Computed values

DFT-PBEsol predicts that NbW5 (Cmmm) has an average DOS within approximately ±0.2 eV of the Fermi level of 0.387 states/eV per atom.
DFT-PBE predicts that WNbS4 (P-6m2) (-1% biaxial strain in the (0001) plane) has an average DOS within approximately ±0.2 eV of the Fermi level of 0.405 states/eV per atom.
DFT (LDA) gives InSn3 (Fm-3m) (+1.6% uniaxial strain along [111], other dimensions held) an average DOS within approximately ±0.2 eV of the Fermi level of 0.566 states/eV per atom.
DFT-r2SCAN predicts that MnCoPt3Pd3 (P-4m2, #115) (on the lattice of MnCoPt3Ni3) has an average DOS within approximately ±0.2 eV of the Fermi level of 0.710 states/eV per atom, a spin polarization near the Fermi level of -5.64 % and a maximum site-projected spin moment of 3.933 μ_B.
DFT (LDA) gives MoVS2Se2 (P3m1, #156) (+2.4% biaxial strain in the (0001) plane, other dimensions held) (remark: doubtful: the average over energy may be far from the value at the Fermi level itself, and can even change the other way) an average DOS within approximately ±0.2 eV of the Fermi level of 0.359 states/eV per atom and a spin polarization near the Fermi level of -42.05 %.
DFT-PBE gives Heusler FeCo2In (Fm-3m, #225) (at 9 GPa) (remark: doubtful) an average DOS within approximately ±0.2 eV of the Fermi level of 0.321 states/eV per atom and a spin polarization near the Fermi level of 28.80 %.
DFT-PBE gives Hg2AsF (R3m) (at 1 GPa) an average DOS within approximately ±0.2 eV of the Fermi level of 0.229 states/eV per atom.
DFT-PBE predicts that CoPtPdNi (Cmmm, #65) (+1.5% uniaxial strain along [001], other dimensions held) has an average DOS within approximately ±0.2 eV of the Fermi level of 1.286 states/eV per atom, a spin polarization near the Fermi level of -63.11 %, a maximum site-projected spin moment of 1.959 μ_B, a strain energy of 3.155 meV/atom and a uniaxial tensile stress (negative in compression) of 4.839 GPa.
DFT-r2SCAN gives orthorhombic arsenic (+1.5% uniaxial strain along [001]) an average DOS within approximately ±0.2 eV of the Fermi level of 0.046 states/eV per atom.
DFT-PBEsol predicts that Ba2CuWO6 (Fm-3m, #225) (+2.4% shear strain between [110] and [001]) (remark: doubtful) has an average DOS within approximately ±0.2 eV of the Fermi level of 0.211 states/eV per atom, a maximum site-projected spin moment of 0.611 μ_B and a strain energy of 1.921 meV/atom.
DFT (LDA) gives YCoTeSe (P3m1) an average DOS within approximately ±0.2 eV of the Fermi level of 0.684 states/eV per atom and an average Fermi velocity of 3.133 10⁵ m/s.
DFT-r2SCAN gives tetragonal zirconium trialuminide an average DOS within approximately ±0.2 eV of the Fermi level of 0.253 states/eV per atom.
WC gives ordered Nb0.5Ta0.5W (Cmm2, #35) an average DOS within approximately ±0.2 eV of the Fermi level of 0.644 states/eV per atom and an average Fermi velocity of 5.958 10⁵ m/s.
DFT-PBE predicts that Ga3PAsSb (P3m1, #156) (+1.5% biaxial strain in the (0001) plane) has an average DOS within approximately ±0.2 eV of the Fermi level of 0.033 states/eV per atom.
LAK predicts that Ta2B (ditantalum boride) (I4/mcm, #140) has an average DOS within approximately ±0.2 eV of the Fermi level of 0.410 states/eV per atom.
SCAN gives HfTiCoSi2 (I-4m2, #119) an average DOS within approximately ±0.2 eV of the Fermi level of 0.515 states/eV per atom, a spin polarization near the Fermi level of 52.19 % and a maximum site-projected spin moment of 1.227 μ_B.